Calculated properties

r2SCAN gives RuSnLiO<sub>4</sub> in No. 74 a plasma frequency of 2.42 eV, a rms Fermi velocity of 3.13 ×10⁵ m/s, a resistivity times mean free path of 33.0 ×10⁻¹⁶ Ω m², a lowest plasma frequency of 0.54 eV, a highest plasma frequency of 4.10 eV and a resistivity times mean free path along best axis of 12.0 ×10⁻¹⁶ Ω m².
r2SCAN gives WNb<sub>4</sub>Si<sub>3</sub> in No. 140 a plasma frequency of 2.98 eV, a rms Fermi velocity of 2.89 ×10⁵ m/s, a resistivity times mean free path of 17.8 ×10⁻¹⁶ Ω m², a lowest plasma frequency of 2.74 eV, a highest plasma frequency of 3.40 eV and a resistivity times mean free path along best axis of 13.6 ×10⁻¹⁶ Ω m².
r2SCAN predicts that Sr3Rh2Ga4 in C2/m has a plasma frequency of 2.79 eV, a rms Fermi velocity of 3.52 ×10⁵ m/s, a resistivity times mean free path of 24.4 ×10⁻¹⁶ Ω m², a lowest plasma frequency of 1.57 eV, a highest plasma frequency of 3.43 eV and a resistivity times mean free path along best axis of 17.1 ×10⁻¹⁶ Ω m².
r2SCAN gives YRhIrGa2 in I-4m2 a plasma frequency of 4.87 eV, a rms Fermi velocity of 6.33 ×10⁵ m/s, a resistivity times mean free path of 14.0 ×10⁻¹⁶ Ω m², a lowest plasma frequency of 4.21 eV, a highest plasma frequency of 5.97 eV and a resistivity times mean free path along best axis of 10.1 ×10⁻¹⁶ Ω m².
r2SCAN+rVV10 predicts that Np<sub>3</sub>PbCs<sub>3</sub>S<sub>8</sub> in No. 166 has a plasma frequency of 0.49 eV, a rms Fermi velocity of 1.00 ×10⁵ m/s, a resistivity times mean free path of 220 ×10⁻¹⁶ Ω m², a lowest plasma frequency of 0.03 eV, a highest plasma frequency of 0.60 eV and a resistivity times mean free path along best axis of 147 ×10⁻¹⁶ Ω m².
r2SCAN gives In<sub>3</sub>Pt<sub>2</sub>TiSc<sub>2</sub> in No. 38 a plasma frequency of 3.76 eV, a rms Fermi velocity of 4.96 ×10⁵ m/s, a resistivity times mean free path of 18.2 ×10⁻¹⁶ Ω m², a lowest plasma frequency of 2.32 eV, a highest plasma frequency of 5.45 eV and a resistivity times mean free path along best axis of 9.64 ×10⁻¹⁶ Ω m².
r2SCAN gives NbTiC<sub>2</sub> in No. 166 a plasma frequency of 5.88 eV, a rms Fermi velocity of 6.84 ×10⁵ m/s, a resistivity times mean free path of 10.1 ×10⁻¹⁶ Ω m², a lowest plasma frequency of 5.80 eV, a highest plasma frequency of 6.03 eV and a resistivity times mean free path along best axis of 9.54 ×10⁻¹⁶ Ω m².
r2SCAN predicts that Mg<sub>5</sub>ScY<sub>6</sub> in No. 71 has a plasma frequency of 2.32 eV, a rms Fermi velocity of 2.28 ×10⁵ m/s, a resistivity times mean free path of 22.7 ×10⁻¹⁶ Ω m², a lowest plasma frequency of 2.22 eV, a highest plasma frequency of 2.47 eV and a resistivity times mean free path along best axis of 19.7 ×10⁻¹⁶ Ω m².
r2SCAN predicts that Ga<sub>2</sub>Ta in No. 141 has a plasma frequency of 3.21 eV, a rms Fermi velocity of 4.92 ×10⁵ m/s, a resistivity times mean free path of 24.9 ×10⁻¹⁶ Ω m², a lowest plasma frequency of 2.35 eV, a highest plasma frequency of 3.56 eV and a resistivity times mean free path along best axis of 20.3 ×10⁻¹⁶ Ω m².
r2SCAN gives Y<sub>6</sub>SbAs<sub>3</sub>P<sub>2</sub> in No. 12 a plasma frequency of 1.71 eV, a rms Fermi velocity of 5.67 ×10⁵ m/s, a resistivity times mean free path of 97.9 ×10⁻¹⁶ Ω m², a lowest plasma frequency of 1.64 eV, a highest plasma frequency of 1.82 eV and a resistivity times mean free path along best axis of 84.7 ×10⁻¹⁶ Ω m².
r2SCAN gives Ga<sub>6</sub>Ca<sub>5</sub>Sr in No. 65 a plasma frequency of 5.50 eV, a rms Fermi velocity of 8.45 ×10⁵ m/s, a resistivity times mean free path of 14.4 ×10⁻¹⁶ Ω m², a lowest plasma frequency of 4.19 eV, a highest plasma frequency of 6.14 eV and a resistivity times mean free path along best axis of 11.6 ×10⁻¹⁶ Ω m².
r2SCAN predicts that Y<sub>3</sub>Ge<sub>4</sub> in No. 63 has a plasma frequency of 3.03 eV, a rms Fermi velocity of 5.37 ×10⁵ m/s, a resistivity times mean free path of 29.9 ×10⁻¹⁶ Ω m², a lowest plasma frequency of 2.59 eV, a highest plasma frequency of 3.32 eV and a resistivity times mean free path along best axis of 25.3 ×10⁻¹⁶ Ω m².